Calculated properties

compound  space group  case  theory  remark  result
polar orthorhombic (Pca21) ZrO2 with In on 3.12% of the cation sites and Ta on 3.12% of the cation sites  -  stress-free, one quasi-random Zr30InTaO64 cell, uniform polarization reversal with the polar and spacer layers swapping roles  r2SCAN meta-GGA  the same calculation in r2SCAN+rVV10 missed its lab check; another path to the same state is lower; real films switch at far lower fields  E_c,int from the path's maximum slope, forward direction 11.5 MV/cm; backward-switching intrinsic E_c, from the steepest gradient of the energy–polarization path 11.5 MV/cm
amorphous In-Zn-O with In:Zn = 1:3  -  Zn atom (bonded to 4 O; 3.90 Å from the defect) at interstitial H (charge +1; as a hydroxyl; nearest metals Zn at 2.3 Å, In at 2.7 Å, Zn at 2.7 Å, Zn at 2.8 Å and In at 2.8 Å)  r2SCAN meta-GGA  not checked against measurements; a learned potential made the glass; without the cell's charged background, about 0.2 eV higher per unit of positive charge; with the core hole its sign may differ  ΔE_B(Zn 1s, initial state) with respect to the pristine-film Zn average 0.08 eV; Zn 1s binding energy shift in the initial-state approximation, relative to the same atom without the defect -0.08 eV
SiH3 on hydroxylated α-Al2O3(0001) with 15.3 bridging OH per nm²  -  undissociated, 0.73 molecules/nm²  ωB97M-V//r2SCAN+rVV10  not checked against measurements  electronic adsorption energy ΔE_ads, exothermic negative -0.32 eV
Al3Zr (zirconium trialuminide)  I4/mmm, no. 139  interstitial Al, Al3Zr-type structure  r2SCAN + dilute-defect thermodynamics  not checked against measurements; a host atom left its site as it relaxed  effective energy of formation of the defect at low temperature, stoichiometric crystal 2.25 eV